Crystal, Space group, Case, Functional, Result
Nb5Al3, Cmmm, -, HISS, mean density of states in a window of roughly ±0.2 eV centred on EF 0.491 states/eV per atom
Ta2MoN3, R32, [0001] axis strained uniaxially by +2%, r²SCAN, mean density of states in a window of roughly ±0.2 eV centred on EF 0.393 states/eV per atom; ΔE vs. the undeformed cell 8.775 meV per atom; uniaxial stress (tension positive) 13.43 GPa
Ti2TaVGe2, P-4m2, -, TPSS, mean density of states in a window of roughly ±0.2 eV centred on EF 0.568 states/eV per atom
Sr2ZnAl6, C2/m, -, r²SCAN, mean density of states in a window of roughly ±0.2 eV centred on EF 0.335 states/eV per atom